Calculated properties

According to LDA, a (001) slab of Zr3Zn2O (space group P4_132) (film thickness 5.4 Å) (remark: doubtful: it includes the strain energy of another functional's geometry) has a surface energy γ of 2.03 J m-2.
According to HSE06, Ag substituting for Zn in AuCu4Zn4 (space group I4/mmm) (1 in 12) (remark: doubtful) has a ΔE_sub of 0.33 eV.
According to LDA, a (010) slab of Rh4NiZn (space group C2/m) (film thickness 7.9 Å) has an average DOS within approximately ±0.2 eV of the Fermi level of 1.726 states/eV per atom.
According to HSE06, a (001) slab of orthorhombic BaSiO3 (film thickness 18.7 Å) has a VBM depth below vacuum of 5.96 eV.
According to r2SCAN, HfCrAs (space group P-62m) has a crystal density of 11.01 g/cm3, an avg. NN distance r_NN of 2.556 Å, an a of 6.799 Å, a c lattice constant of 3.453 Å and a mean bond length at the As site for 6-fold coordination of 2.573 Å.
According to HSE06, a fluorine atom occupying a nitrogen lattice site in wurtzite BN (1 out of 36) (remark: doubtful: it includes the strain energy of another functional's geometry) has a ΔE_sub of 7.36 eV.
According to r2SCAN+SOC, a phosphorus atom occupying an oxygen lattice site (site 4 of 8) in HfTa2TiO8 (space group Cm) (1 out of 24) has an average DOS within approximately ±0.4 eV of the Fermi level of 0.245 states/eV per atom.
According to PBEsol, Pt substituting for Cu in CuIn5 (space group I4/mcm) (1 in 4) has an a of 7.031 Å, a c lattice constant of 11.07 Å, an avg. dopant–NN distance (10 neighbors) of 2.897 Å and a relative variation of the volume per atom of 0.011 %.
According to SevenNet-l3i5 (machine-learned potential), Au3In2Bi (space group Cmcm) has a softest optical mode frequency at q = 0 (negative if unstable) of 36.48 cm^-1.
At the HSE06 level, a (110) slab of Ba4GeBr4 (space group C2/m) (film thickness 13.5 Å) shows a surface energy γ of 0.41 J m-2.
According to LDA, C-type La2O3 (remark: doubtful: it includes the strain energy of another functional's geometry) has an E_form of -3.78 eV atom⁻¹. As measured, La2O3 (A-type, P-3m1) has a formation enthalpy of -1793.7 kJ/mol, or -3.7181 eV/atom (298 K).
According to mTASK, BaRa3Te4 (space group Pm-3m) has a direction-averaged hole mass m_h (harmonic mean) of 0.547 m_e.
At the LDA level, a (010) slab of RuPtO4 (space group P2_1/c) (film thickness 6.7 Å) shows an average DOS within approximately ±0.2 eV of the Fermi level of 0.804 states/eV per atom.
According to HISS+SOC, AlGa7P4As4 (space group P-1) has a theoretical energy gap of 0.00 eV.
At the HSE06 level, a (111) slab of body-centered cubic V (film thickness 7.7 Å) shows an electron work function of 3.91 eV. Experiment gives V (Im-3m) a work function of 4.44 eV (contact potential).
At the PBEsol level, Tl substituting for In in Ca2Au3InGa4 (space group P-4m2) (1 in 4) shows an average DOS within approximately ±0.4 eV of the Fermi level of 0.382 states/eV per atom.